r2SCAN run on Ba2BiO4 (I4/mmm) finished: shear modulus = 47.8 GPa, Young's modulus = 123 GPa, Poisson ratio = 0.29, density = 7.08 g/cm³, hydrostatic bulk modulus = 98.0 GPa, universal anisotropy index = 0.26
r2SCAN run on Cu₂Ni₄Sc (I4/mmm) finished: shear modulus = 54.8 GPa, Young's modulus = 148 GPa, Poisson ratio = 0.35, density = 7.92 g/cm³, hydrostatic bulk modulus = 170 GPa, universal anisotropy index = 0.65
r2SCAN run on B₆Fe₃Tb₄ (C2/m) finished: shear modulus = 40.3 GPa, Young's modulus = 107 GPa, Poisson ratio = 0.32, density = 7.99 g/cm³, hydrostatic bulk modulus = 98.2 GPa, universal anisotropy index = 45
r2SCAN run on AgMg₁₂Sc₃ (P4/mmm) finished: shear modulus = 23.6 GPa, Young's modulus = 60.4 GPa, Poisson ratio = 0.28, density = 2.50 g/cm³, hydrostatic bulk modulus = 46.4 GPa, universal anisotropy index = 3.7
r2SCAN run on Cr₂InS₄ (Fd3̄m) finished: shear modulus = 22.8 GPa, Young's modulus = 62.8 GPa, Poisson ratio = 0.37, density = 4.12 g/cm³, hydrostatic bulk modulus = 82.9 GPa, universal anisotropy index = 2.3
r2SCAN run on CaGaInIr (C2/m) finished: shear modulus = 26.6 GPa, Young's modulus = 71.0 GPa, Poisson ratio = 0.33, density = 8.28 g/cm³, hydrostatic bulk modulus = 69.2 GPa, universal anisotropy index = 4.0
r²SCAN+rVV10 run on C8H16N2O2 (P21/c) finished: shear modulus = 6.5 GPa, Young's modulus = 16.6 GPa, Poisson ratio = 0.28, density = 1.21 g/cm³, hydrostatic bulk modulus = 12.0 GPa, universal anisotropy index = 2.6
r2SCAN run on In3GaO6 (R-3) finished: shear modulus = 71.5 GPa, Young's modulus = 189 GPa, Poisson ratio = 0.32, density = 6.94 g/cm³, hydrostatic bulk modulus = 177 GPa, universal anisotropy index = 0.41
r2SCAN run on AlBa₃FO₄ (Pnma) finished: shear modulus = 37.5 GPa, Young's modulus = 97.5 GPa, Poisson ratio = 0.30, density = 5.62 g/cm³, hydrostatic bulk modulus = 79.6 GPa, universal anisotropy index = 0.15
r2SCAN run on Ru2ZrAl (Fm-3m) finished: shear modulus = 84.3 GPa, Young's modulus = 222 GPa, Poisson ratio = 0.32, density = 8.69 g/cm³, hydrostatic bulk modulus = 203 GPa, universal anisotropy index = 0.08
r2SCAN run on CoFe₄Rh (C2/m) finished: shear modulus = 92.0 GPa, Young's modulus = 239 GPa, Poisson ratio = 0.30, density = 8.72 g/cm³, hydrostatic bulk modulus = 195 GPa, universal anisotropy index = 0.71
r2SCAN run on AsGa₂Sr₅ (I4/mcm) finished: shear modulus = 16.8 GPa, Young's modulus = 42.3 GPa, Poisson ratio = 0.26, density = 4.09 g/cm³, hydrostatic bulk modulus = 29.3 GPa, universal anisotropy index = 0.74
r2SCAN run on La₃NiPt₂Sn₃ (P6̄2m) finished: shear modulus = 44.0 GPa, Young's modulus = 114 GPa, Poisson ratio = 0.30, density = 9.64 g/cm³, hydrostatic bulk modulus = 93.9 GPa, universal anisotropy index = 0.10
r2SCAN run on FeGa₂Pt₅ (Cmmm) finished: shear modulus = 78.6 GPa, Young's modulus = 211 GPa, Poisson ratio = 0.34, density = 16.5 g/cm³, hydrostatic bulk modulus = 221 GPa, universal anisotropy index = 0.41
r2SCAN run on AuNScY₂ (P4/mmm) finished: shear modulus = 68.1 GPa, Young's modulus = 169 GPa, Poisson ratio = 0.24, density = 7.25 g/cm³, hydrostatic bulk modulus = 106 GPa, universal anisotropy index = 0.11
r2SCAN run on B₂CrIr₅Sc₂ (P4/mbm) finished: shear modulus = 115 GPa, Young's modulus = 298 GPa, Poisson ratio = 0.30, density = 13.9 g/cm³, hydrostatic bulk modulus = 245 GPa, universal anisotropy index = 0.14